Simulation summary

crystal, symmetry, functional, free-standing single-layer band gap calculated with the HSE06 hybrid functional [eV]
InGeTe3, "P-31m, #162", "the single-layer tool (HSE06, on r2SCAN+rVV10's structure)", 1.62
tetradymite-type Sb2Te2Se, -, "the single-layer tool (HSE06, on r2SCAN+rVV10's structure)", 1.03
Ca3Bi2Te6, "R-3m, #166", "the single-layer tool (HSE06, on r2SCAN+rVV10's structure)", 1.93
2H-WS2, P63/mmc, "the single-layer tool (HSE06, on r2SCAN+D4's structure)", 2.31
WNCl3, "P-1, #2", "the single-layer tool (HSE06, on r2SCAN+D4's structure)", 2.94
rhombohedral Bi2Te3, -, DFT-HSE06, 1.54
Hf2Se3S3, "Pm, #6", "the single-layer tool (HSE06, on r2SCAN+D4's structure)", 1.37
Ge2SeS, Pmc21, "the single-layer tool (HSE06, on r2SCAN+D4's structure)", 2.26
Si2Te, "P-1, #2", "the single-layer tool (HSE06, on r2SCAN+D4's structure)", 1.18
Ge2Te3, "C2/m, #12", "the single-layer tool (HSE06, on r2SCAN+rVV10's structure)", 1.90
InAsTe3, Cmc21, DFT-HSE06, 0.93
Bi3AsS6, "P21/m, #11", "the single-layer tool (HSE06, on r2SCAN+rVV10's structure)", 1.69